Simulation summary

Pt3GeBi5 [P31m], (10-10)-oriented surface, 22.7 Å film | HSE06 | density of states within about 0.2 eV of the Fermi level 0.349 states/eV per atom